First-principles data

compound & space group & system & method & remark & result \\
\hline
rutile TiO2 & P42/mnm & Mg on Ti's site next to interstitial H, charge 0, spin 1/2, about C1 symmetry, nucleus: Mg with 6 O at 2.02 to 2.09 Å, part of the defect, 2.09 Å from the atom with the most spin & PBEsol on HSE06 geometries & this charge is never the stable one; the isotropic part lacks core polarization & isotropic hyperfine constant a(²⁵Mg) 1.66 MHz; anisotropic ²⁵Mg hyperfine coupling constant b (A∥ = a + 2b) -0.19 MHz \\
aluminium nitride & - & Hf_Al–Li_Al complex, charge +1, spin 1, about Cs symmetry, nucleus: Al with 4 N at 1.87 to 1.89 Å, 1.89 Å from the atom with the most spin, mean of 2 alike, the lower in isotropic coupling's size of 2 such & HSE06 & the isotropic part lacks core polarization & a_iso(²⁷Al) -13.8 MHz; b(²⁷Al) = (A∥ − A_iso)/2 0.59 MHz \\
the aqueous oxidation of the Si-Sb bond of Si(OH)3-SbH2 (a cluster model of antimony-doped silicon) by peracetic acid & - & 3 further explicit waters, etchant at 1 mol/L, an alternative to the lowest path found, multistep oxidation & ωB97M-V/C-PCM//B3LYP-D4 & this method missed its lab check & ΔG‡ at 25 °C (maximum rise in G from the reactants or any prior minimum) 94.5 kJ/mol \\
amorphous multicomponent oxide with In, Ga and Zn cations in a mole ratio of 2:1:2 & - & O atom (bonded to 3 In and 1 Zn; 3.78 Å from the defect) at an O vacancy holding one H (charge -1; as H on metal; the missing O was bonded to 3 In and 1 Zn; nearest metals In at 1.8 Å, In at 2.2 Å, Zn at 2.2 Å, In at 2.3 Å and Zn at 3.7 Å) & LAK on r2SCAN geometries & such values missed their lab check; a learned potential made the glass; it may ionize in a larger cell; metals trap two of the electrons, and in HSE06 such forms are almost never as stable as charge +1 & oxygen-17 quadrupolar coupling C_Q 1.74 MHz \\
bare Rh(111) & - & band of the in-plane vibration of H bonded to three Rh (the higher in wavenumber of 2 such; one mode per cell) at the reacting site before the step Cl* + H* → HCl (earlier: HCl dissociates at a bond to H), 1.0 nm² cell & r2SCAN+rVV10 & such values missed their lab check in r2SCAN+rVV10 & ω_harm 804 1/cm; harmonic band position after H → D exchange 569 1/cm \\
amorphous multicomponent oxide with In, Ga and Zn cations in a mole ratio of 1:4:1 & - & O atom (bonded to 1 In and 2 Ga at 1.84 to 2.12 Å), defect-free, quenched sample 6 & LAK on r2SCAN geometries & such values missed their lab check; a learned potential made the glass; the sign means little, as η is near 1 & oxygen-17 quadrupolar coupling C_Q 4.11 MHz \\
OH⁻-induced Ge–Ge cleavage of Ge(GeH3)(OH)2-GeH3 in water (cluster model for Ge) & - & 6 further explicit waters, etchant at 1 mol/L, associative path & ωB97M-V/SMD//B3LYP-D4 & this method missed its lab check; ωB97M-V's barriers for Ge and SiGe are far above those from measured etch rates & gas-phase electronic energy term in the Gibbs free energy barrier ΔG‡ at 25 °C -58.9 kJ/mol; implicit solvation contribution to the free energy barrier at 25 °C 70.2 kJ/mol; zero-point vibrational energy (ZPVE) contribution to the Gibbs energy of activation at 25 °C -0.9 kJ/mol; thermal enthalpy component of the free energy barrier at 25 °C -0.8 kJ/mol; entropic contribution (−TΔS‡) to the Gibbs free energy of activation at 25 °C 56.2 kJ/mol \\
GaAs & F-43m & Cu on Ga's site at the Ga core of the perfect 60° dislocation, Burgers vector 1/2⟨110⟩, line along ⟨110⟩, glide plane (111), core structure: glide set, with a 5/7 ring and a single period, one defect per 16.0 Å of line & r2SCAN & this method missed its lab check in Si & segregation energy to the dislocation with EF at VBM + 0.16 eV, sign chosen so that positive means attraction 1.04 eV; segregation energy to the dislocation with EF at VBM + 0.72 eV, sign chosen so that positive means attraction 0.68 eV \\
bixbyite diindium trioxide & - & Zn_In–Zn_In complex, charge 0, on the In site with 6 O at 2.13 to 2.23 Å & r2SCAN & - & Bader atomic charge at a single O site (distance to defect centre: 1.1 Å) -1.28 e; Bader atomic charge at a single O site (distance to defect centre: 2.1 Å) -0.72 e; Bader atomic charge at a single O site (distance to defect centre: 2.6 Å) -1.28 e; Bader atomic charge at a single In site (distance to defect centre: 2.7 Å) 1.94 e; average partial charge from Bader analysis of 2 oxygen atoms 2.8 Å away from the defect center -1.27 e; Bader atomic charge at a single In site (distance to defect centre: 3.0 Å) 1.93 e \\
α-tin(II) oxide & - & F_O–N_O complex, charge 0, C2 symmetry, local vibrational mode: the only one & r2SCAN & its lab check passed, but had no case like this & Δω_harm (¹⁴N → ¹⁵N at the defect N) -13.2 1/cm \\
short-circuited RuAl(110)/Hf0.5Zr0.5O2(001)/RuAl(110) capacitor with a ferroelectric Pca2_1 film & - & 8 cation planes thick, ordered alloy, CsCl-type RuAl strained to fit the film, abrupt single-domain model, polarization counted from cubic fluorite, with 1/2 O removed for each outermost cation at its top interface, at the bottom electrode & r2SCAN+rVV10 & this method missed its lab check; includes any change in the interface's bonding & ΔφBn on switching P from pointing toward the electrode to pointing away from it -0.11 eV; effective screening length of the electrodes -0.009 Å \\
m-zirconium(IV) oxide & - & Tc_Zr defect, net spin 0 μB at charge +3 and 1 μB at charge +2 & r2SCAN & the host also self-traps holes; such energies were too low in their lab check & Franck-Condon photoionization energy for hole release from charge +3 1.01 eV \\